First-principles data

MoWN2 (space group Pnnm, no. 58) (-1.6% (001) biaxial strain) was studied in PBE, where its distance from Mo to its farthest first-shell neighbor equals 2.177 Å and its ε⊥ (normal to the (001) plane) equals 1.335 %. GeSi11 (space group P3m1, no. 156) was studied in SevenNet-l3i5 (machine-learned potential), where its wavenumber of the lowest-lying optical phonon at the Brillouin zone centre (negative if imaginary) equals 62.88 cm-1. Sn5Si3 (space group P3m1, no. 156) was studied in PBEsol, where its calculated band gap Eg equals 0.0 eV. Within PBE+U, Ru8Gd3B2C4 (space group Fmmm, no. 69) is found to have a net magnetic moment μ of 1.2 Bohr magnetons per atom.